Within PBEsol, a neutral barium monovacancy in cubic MnBaO₃ (40-atom simulation cell, with respect to the elemental phases) is found to have an E_form of 8.30 eV.
A neutral oxygen interstitial defect in MoWN₂ [P3m1] (32-atom simulation cell, with respect to the elemental phases) was studied in PBEsol, where its E_form equals 2.54 eV.
A neutral B vacancy in B2Te5 [I4/m] (28-atom cell, Te-rich) was studied in PET-MAD-S 1.6+D3(BJ) (machine-learned potential), where its E_form equals 1.05 eV.
A neutral silicon antisite on the niobium site in NbYSi₄ [Amm2] (30-atom simulation cell, with respect to the elemental phases) was studied in PET-MAD-S 1.6 (machine-learned potential), where its E_form equals 3.76 eV.
A neutral platinum monovacancy in Cu₂Pt [I4/mmm] (platinum-rich, 27 atoms/cell) was studied in PET-OMat-S (machine-learned potential), where its E_form equals 1.55 eV.
Within PBE, a neutral selenium antisite on the lead site (next to 4 Se and 2 Te) in Sn₄Pb₂Se₃Te₃ [P2/m] (24-atom simulation cell, with respect to the elemental phases) is found to have an E_form of 1.97 eV.
Within r²SCAN, a neutral hydrogen interstitial defect in wurtzite MgO [P6₃mc] (oxygen-rich, 36 atoms/cell) (remark: doubtful) is found to have an E_form of 3.20 eV.
A neutral tantalum monovacancy (site 2 of 4) in NbTa₅N₆ [Cm] (24-atom simulation cell, with respect to the elemental phases) was studied in PET-OMAD-S (machine-learned potential), where its E_form equals 4.18 eV.